formula	symmetry	case	theory	remark	result
BaHOBr(010) slab	Pnma	4.3 Å film	r²SCAN+rVV10	-	ionisation energy 6.68 eV
CrCo₄Ga₃	P4/mmm	neutral Co antisite on the Cr site, 32-atom cell, from the pure elements	TM	doubtful: it includes the strain energy of another functional's geometry	defect formation energy 0.36 eV